DFT results

Within r2SCAN, a two-dimensional (2D) nanosheet of GeSeTe (+1% equibiaxial in-plane strain) is found to have a density of electronic states g(E) within roughly 0.2 eV on either side of the Fermi level of 0.447 states/eV per atom, a strain energy Es of 1.856 meV atom⁻¹ and a mean in-plane 2D stress (positive = tensile) of 0.832 N/m.

Within r2SCAN, trigonal Ti2Ni4ZnAl in P-3m1 ([1-100] axis strained uniaxially by -2.4%) is found to have a density of electronic states g(E) within roughly 0.2 eV on either side of the Fermi level of 0.739 states/eV per atom, a strain energy Es of 4.450 meV atom⁻¹ and an axial stress under uniaxial loading (tensile positive) of -4.551 GPa.